Relaxed structures from a DFT study of the gas-phase ligand exchange Ru(acac)2(CO)2 + Al(CH3)3 → Ru(acac)(CH3)(CO)2 + Al(acac)(CH3)2; acac: acetylacetonate

They can include metastable forms and fragments. Learned potentials proposed many of the starting structures.

A free molecule (8 C, 10 H, 4 O and 1 Ru atoms, singlet), relaxed in ωB97X-D3(BJ):
23
pbc="F F F"
Ru 0.47 1.404 0.943
C 1.893 1.283 -0.526
H 2.672 2.058 -0.501
H 2.366 0.293 -0.428
H 1.359 1.341 -1.488
C 0.286 -2.945 1.075
H 1.371 -3.096 0.964
H 0.049 -3.063 2.143
H -0.251 -3.707 0.495
C -0.059 -1.539 0.648
O 0.535 -0.622 1.302
C -0.983 -1.338 -0.391
H -1.406 -2.223 -0.866
C -1.454 -0.086 -0.821
C -2.526 -0.017 -1.881
H -3.397 0.518 -1.474
H -2.837 -1.01 -2.232
H -2.15 0.572 -2.731
O -1.064 1.044 -0.382
C 1.822 1.692 2.189
O 2.679 1.855 2.93
C 0.343 3.234 0.63
O 0.282 4.354 0.403

The products' complex (1 Al, 15 C, 23 H, 6 O and 1 Ru atoms, singlet), relaxed in ωB97X-D3(BJ):
46
pbc="F F F"
Ru -0.447 2.16 0.36
C 1.654 0.464 2.559
H 0.755 0.935 2.983
H 2.397 1.247 2.35
H 2.06 -0.248 3.288
C 1.284 -0.228 1.283
O 1.106 0.531 0.221
C 1.109 -1.6 1.249
H 1.213 -2.155 2.181
C 0.65 -2.295 0.097
C 0.064 -3.67 0.227
H -1.032 -3.56 0.168
H 0.319 -4.143 1.183
H 0.387 -4.297 -0.615
O 0.678 -1.795 -1.067
C -2.446 -0.962 2.844
H -3.093 -1.818 2.609
H -2.971 -0.281 3.53
H -1.545 -1.321 3.367
C -2.016 -0.193 1.613
O -1.319 0.837 1.842
C -2.392 -0.679 0.344
H -3.009 -1.577 0.318
C -2.073 -0.086 -0.893
C -2.535 -0.759 -2.164
H -2.953 -0.005 -2.846
H -3.275 -1.549 -1.979
H -1.654 -1.2 -2.658
O -1.396 0.972 -1.07
C 0.504 3.247 1.514
O 1.106 3.95 2.192
C -1.777 3.412 0.31
O -2.605 4.202 0.249
Al 1.619 -0.22 -1.438
C 3.528 -0.585 -1.19
H 4.103 0.358 -1.173
H 3.932 -1.18 -2.028
H 3.772 -1.126 -0.26
C 1.007 0.444 -3.159
H -0.043 0.762 -3.179
H 1.624 1.288 -3.51
H 1.135 -0.372 -3.895
C 0.502 3.155 -1.207
H 0.569 4.25 -1.118
H 1.536 2.776 -1.295
H -0.031 2.916 -2.139

The reactants' complex (1 Al, 15 C, 23 H, 6 O and 1 Ru atoms, singlet), relaxed in ωB97X-D3(BJ):
46
pbc="F F F"
Ru 1.291 -0.327 -1.276
C 2.546 2.173 2.031
H 2.277 3.188 2.351
H 3.637 2.107 1.895
H 2.271 1.453 2.817
C 1.865 1.771 0.745
O 2.145 0.592 0.35
C 1.007 2.676 0.104
H 0.864 3.646 0.577
C 0.315 2.449 -1.102
C -0.579 3.527 -1.66
H -0.302 3.723 -2.706
H -0.529 4.456 -1.079
H -1.613 3.148 -1.655
O 0.346 1.392 -1.807
C 2.818 -3.712 0.956
H 3.103 -3.657 2.016
H 2.225 -4.63 0.817
H 3.712 -3.767 0.322
C 1.973 -2.527 0.561
O 2.193 -2.048 -0.58
C 1 -2.058 1.494
H 1.069 -2.464 2.503
C -0.045 -1.191 1.251
C -0.938 -0.778 2.383
H -0.917 0.32 2.461
H -1.977 -1.068 2.178
H -0.615 -1.225 3.331
O -0.325 -0.675 0.074
C 2.764 0.091 -2.334
O 3.674 0.367 -2.963
C 0.541 -1.312 -2.714
O 0.183 -1.948 -3.586
Al -2.235 -0.333 -0.458
C -2.671 1.354 0.496
H -3.351 1.979 -0.112
H -3.19 1.173 1.454
H -1.788 1.977 0.725
C -2.345 -0.218 -2.426
H -3.368 0.164 -2.616
H -2.296 -1.195 -2.935
H -1.656 0.475 -2.932
C -3.121 -1.998 0.184
H -3.695 -1.896 1.122
H -3.843 -2.331 -0.585
H -2.419 -2.841 0.326
